Simulation summary

According to r2SCAN+rVV10, orthorhombic Sr₂CuAsP [No. 59] (remark: metallic, and in good metals electrons carry most of the heat) has a bulk/shear modulus ratio of 2.07, a longitudinal sound velocity of 4.44 km s⁻¹, a S-wave velocity V_S of 2.41 km s⁻¹, a Debye velocity of 2.69 km s⁻¹, a characteristic Debye temperature Θ of 273 K and a minimum lattice thermal conductivity κ_min of 0.60 W m-1 K-1.
At the DFT (r2SCAN) level, tetragonal TaNi₂Pt [No. 119] (remark: metallic, and in good metals electrons carry most of the heat) shows a bulk/shear modulus ratio of 2.52, a longitudinal sound velocity of 5.07 km s⁻¹, a S-wave velocity V_S of 2.58 km s⁻¹, a Debye velocity of 2.89 km s⁻¹, a characteristic Debye temperature Θ of 364 K and a minimum lattice thermal conductivity κ_min of 1.0 W m-1 K-1.
At the r2SCAN+rVV10 level, CdBeTe2 [Pna21] shows a bulk/shear modulus ratio of 2.12, a longitudinal sound velocity of 3.83 km s⁻¹, a S-wave velocity V_S of 2.06 km s⁻¹, a Debye velocity of 2.30 km s⁻¹, a characteristic Debye temperature Θ of 226 K and a minimum lattice thermal conductivity κ_min of 0.48 W m-1 K-1.
At the DFT (r2SCAN) level, triclinic Ca₃Mn₃N₅ [No. 2] shows a bulk/shear modulus ratio of 2.16, a longitudinal sound velocity of 6.46 km s⁻¹, a S-wave velocity V_S of 3.46 km s⁻¹, a Debye velocity of 3.86 km s⁻¹, a characteristic Debye temperature Θ of 484 K and a minimum lattice thermal conductivity κ_min of 1.3 W m-1 K-1.
According to r2SCAN+rVV10, C16H17NO2S [P21] has a bulk/shear modulus ratio of 2.93, a longitudinal sound velocity of 3.43 km s⁻¹, a S-wave velocity V_S of 1.66 km s⁻¹, a Debye velocity of 1.87 km s⁻¹, a characteristic Debye temperature Θ of 264 K and a minimum lattice thermal conductivity κ_min of 0.85 W m-1 K-1.
At the DFT (r2SCAN) level, monoclinic LaSiP₃ [No. 14] shows a bulk/shear modulus ratio of 1.69, a longitudinal sound velocity of 5.37 km s⁻¹, a S-wave velocity V_S of 3.08 km s⁻¹, a Debye velocity of 3.43 km s⁻¹, a characteristic Debye temperature Θ of 363 K and a minimum lattice thermal conductivity κ_min of 0.81 W m-1 K-1.
According to DFT (r2SCAN), orthorhombic PbSc₂S₄ [No. 62] has a bulk/shear modulus ratio of 1.99, a longitudinal sound velocity of 5.16 km s⁻¹, a S-wave velocity V_S of 2.83 km s⁻¹, a Debye velocity of 3.15 km s⁻¹, a characteristic Debye temperature Θ of 336 K and a minimum lattice thermal conductivity κ_min of 0.77 W m-1 K-1.
At the DFT (r2SCAN) level, orthorhombic PdPtS₂ [No. 53] shows a bulk/shear modulus ratio of 4.41, a longitudinal sound velocity of 4.50 km s⁻¹, a S-wave velocity V_S of 1.88 km s⁻¹, a Debye velocity of 2.12 km s⁻¹, a characteristic Debye temperature Θ of 238 K and a minimum lattice thermal conductivity κ_min of 0.65 W m-1 K-1.
At the DFT (r2SCAN) level, hexagonal Y₃Rh₉Sn₃P₂ [No. 189] (remark: metallic, and in good metals electrons carry most of the heat) shows a bulk/shear modulus ratio of 2.35, a longitudinal sound velocity of 5.30 km s⁻¹, a S-wave velocity V_S of 2.76 km s⁻¹, a Debye velocity of 3.09 km s⁻¹, a characteristic Debye temperature Θ of 359 K and a minimum lattice thermal conductivity κ_min of 0.92 W m-1 K-1.
According to DFT (r2SCAN), Hf5Se4 [I4/m] (remark: metallic, and in good metals electrons carry most of the heat) has a bulk/shear modulus ratio of 1.86, a longitudinal sound velocity of 3.93 km s⁻¹, a S-wave velocity V_S of 2.20 km s⁻¹, a Debye velocity of 2.45 km s⁻¹, a characteristic Debye temperature Θ of 264 K and a minimum lattice thermal conductivity κ_min of 0.61 W m-1 K-1.
According to DFT (r2SCAN), orthorhombic Gd₂S₃ (gadolinium(III) sulfide) [No. 62] has a bulk/shear modulus ratio of 2.06, a longitudinal sound velocity of 4.69 km s⁻¹, a S-wave velocity V_S of 2.55 km s⁻¹, a Debye velocity of 2.84 km s⁻¹, a characteristic Debye temperature Θ of 301 K and a minimum lattice thermal conductivity κ_min of 0.69 W m-1 K-1.
According to r2SCAN+rVV10, cubic La₃Au₃Bi₄ [No. 220] has a bulk/shear modulus ratio of 1.93, a longitudinal sound velocity of 3.37 km s⁻¹, a S-wave velocity V_S of 1.87 km s⁻¹, a Debye velocity of 2.08 km s⁻¹, a characteristic Debye temperature Θ of 205 K and a minimum lattice thermal conductivity κ_min of 0.43 W m-1 K-1.
According to DFT (r2SCAN), rhombohedral Zn₂SiO₄ (zinc orthosilicate) [No. 148] has a bulk/shear modulus ratio of 3.86, a longitudinal sound velocity of 6.60 km s⁻¹, a S-wave velocity V_S of 2.90 km s⁻¹, a Debye velocity of 3.27 km s⁻¹, a characteristic Debye temperature Θ of 421 K and a minimum lattice thermal conductivity κ_min of 1.3 W m-1 K-1. When it is measured, the Debye temperature is 815 K (willemite, 298 K, calorimetric, effective value from room-temperature heat capacity).
According to r2SCAN+rVV10, La6Ge2PSe3 [C2/m] (remark: metallic, and in good metals electrons carry most of the heat) has a bulk/shear modulus ratio of 1.68, a longitudinal sound velocity of 4.55 km s⁻¹, a S-wave velocity V_S of 2.62 km s⁻¹, a Debye velocity of 2.91 km s⁻¹, a characteristic Debye temperature Θ of 281 K and a minimum lattice thermal conductivity κ_min of 0.58 W m-1 K-1.
At the DFT (r2SCAN) level, orthorhombic K₂Na₃InO₄ [No. 58] shows a bulk/shear modulus ratio of 1.96, a longitudinal sound velocity of 5.01 km s⁻¹, a S-wave velocity V_S of 2.76 km s⁻¹, a Debye velocity of 3.08 km s⁻¹, a characteristic Debye temperature Θ of 360 K and a minimum lattice thermal conductivity κ_min of 0.90 W m-1 K-1.
According to DFT (r2SCAN), ThRu3Si2 [P6/mmm] (remark: metallic, and in good metals electrons carry most of the heat) has a bulk/shear modulus ratio of 2.11, a longitudinal sound velocity of 5.82 km s⁻¹, a S-wave velocity V_S of 3.14 km s⁻¹, a Debye velocity of 3.50 km s⁻¹, a characteristic Debye temperature Θ of 410 K and a minimum lattice thermal conductivity κ_min of 1.0 W m-1 K-1.
At the DFT (r2SCAN) level, orthorhombic Ca₂PdPtZn [No. 44] (remark: metallic, and in good metals electrons carry most of the heat) shows a bulk/shear modulus ratio of 2.35, a longitudinal sound velocity of 4.15 km s⁻¹, a S-wave velocity V_S of 2.16 km s⁻¹, a Debye velocity of 2.42 km s⁻¹, a characteristic Debye temperature Θ of 261 K and a minimum lattice thermal conductivity κ_min of 0.62 W m-1 K-1.
At the DFT (r2SCAN) level, tetragonal Ca₂Pt₃AuGe₄ [No. 115] (remark: metallic, and in good metals electrons carry most of the heat) shows a bulk/shear modulus ratio of 4.57, a longitudinal sound velocity of 3.83 km s⁻¹, a S-wave velocity V_S of 1.57 km s⁻¹, a Debye velocity of 1.78 km s⁻¹, a characteristic Debye temperature Θ of 198 K and a minimum lattice thermal conductivity κ_min of 0.54 W m-1 K-1.
At the DFT (r2SCAN) level, orthorhombic WRhPt₄ [No. 47] (remark: metallic, and in good metals electrons carry most of the heat) shows a bulk/shear modulus ratio of 2.30, a longitudinal sound velocity of 4.80 km s⁻¹, a S-wave velocity V_S of 2.52 km s⁻¹, a Debye velocity of 2.82 km s⁻¹, a characteristic Debye temperature Θ of 340 K and a minimum lattice thermal conductivity κ_min of 0.90 W m-1 K-1.
At the DFT (r2SCAN) level, orthorhombic Cr₃Ni₃Rh₂ [No. 71] (remark: metallic, and in good metals electrons carry most of the heat) shows a bulk/shear modulus ratio of 1.72, a longitudinal sound velocity of 5.95 km s⁻¹, a S-wave velocity V_S of 3.40 km s⁻¹, a Debye velocity of 3.78 km s⁻¹, a characteristic Debye temperature Θ of 487 K and a minimum lattice thermal conductivity κ_min of 1.3 W m-1 K-1.
At the DFT (r2SCAN) level, rhombohedral Zr₃Co₈Pt [No. 160] (remark: metallic, and in good metals electrons carry most of the heat) shows a bulk/shear modulus ratio of 2.95, a longitudinal sound velocity of 5.17 km s⁻¹, a S-wave velocity V_S of 2.50 km s⁻¹, a Debye velocity of 2.81 km s⁻¹, a characteristic Debye temperature Θ of 350 K and a minimum lattice thermal conductivity κ_min of 0.99 W m-1 K-1.
According to DFT (r2SCAN), tetragonal Sr₂Pd₄Zn₃Ge [No. 115] (remark: metallic, and in good metals electrons carry most of the heat) has a bulk/shear modulus ratio of 5.76, a longitudinal sound velocity of 3.74 km s⁻¹, a S-wave velocity V_S of 1.41 km s⁻¹, a Debye velocity of 1.60 km s⁻¹, a characteristic Debye temperature Θ of 176 K and a minimum lattice thermal conductivity κ_min of 0.50 W m-1 K-1.
According to DFT (r2SCAN), rhombohedral GdBiO₃ [No. 148] has a bulk/shear modulus ratio of 2.06, a longitudinal sound velocity of 3.77 km s⁻¹, a S-wave velocity V_S of 2.05 km s⁻¹, a Debye velocity of 2.29 km s⁻¹, a characteristic Debye temperature Θ of 271 K and a minimum lattice thermal conductivity κ_min of 0.69 W m-1 K-1.
According to DFT (r2SCAN), cubic ZrRhAs [No. 216] has a bulk/shear modulus ratio of 2.51, a longitudinal sound velocity of 5.54 km s⁻¹, a S-wave velocity V_S of 2.82 km s⁻¹, a Debye velocity of 3.16 km s⁻¹, a characteristic Debye temperature Θ of 355 K and a minimum lattice thermal conductivity κ_min of 0.88 W m-1 K-1.